compound	space group	case	method	remark	result
SnGeSe<sub>2</sub>	No. 26	-	PET-OMat-S (machine-learned potential)	doubtful: it includes the strain energy of another functional's geometry	formation energy -0.32 eV/atom
rhombohedral bismuth iron oxide	-	-	r2SCAN	not the ground state	calculated energy band gap 0.18 eV
MnFeNi2	I-4m2	(100) surface, 5.2 Å film	PBE	not the ground state	net magnetic moment μ 1.88 μB/atom
Bi<sub>2</sub>Te<sub>2</sub>Se	No. 166	two-dimensional crystal, number of layers: 2	PET-OMat-S+D3(BJ) (machine-learned potential)	-	cleavage energy 0.42 J/m²
CrB-type calcium monosilicide(001)	No. 63	9.7 Å slab	r2SCAN	-	vacuum work function 3.46 eV
BaSi	Cmcm	(100) surface, 5.0 Å film	PBE	-	vacuum work function 2.31 eV
CoNi2Cu2	I4/mmm	(110) surface, 5.2 Å film	PBEsol	-	average nearest-neighbor distance 2.410 Å; height difference between the highest and lowest nuclei in the film 3.491 Å; minimum interatomic distance 2.349 Å
Co2CrSi	Fm-3m	neutral Co vacancy, 32-atom cell	rSCAN	-	DOS within ~0.4 eV of E<sub>F</sub> 0.486 states/eV per atom; spin polarisation of the electronic states near the Fermi level 95.08 %; net magnetic moment of the simulation cell (spin only) 29.02 Bohr magnetons; largest atomic spin magnetic moment 2.103 Bohr magnetons
Mg5Zn2O7	P-1	neutral Zn-on-Mg antisite (site 3 of 3), 28-atom cell, from the pure elements	MACE-MPA-0 (machine-learned potential)	-	defect formation enthalpy ΔH<sub>f</sub> 2.79 eV
TaNbN2	C2	-	LAK	-	calculated energy band gap 0.74 eV
r-BN	R3m	neutral B vacancy, 50-atom cell	r2SCAN+rVV10	-	net magnetic moment of the simulation cell (spin only) 3 Bohr magnetons; largest atomic spin magnetic moment 0.437 Bohr magnetons
GaVS<sub>4</sub>(110)	No. 63	11.3 Å slab	PBEsol	-	electron affinity (EA) 3.82 eV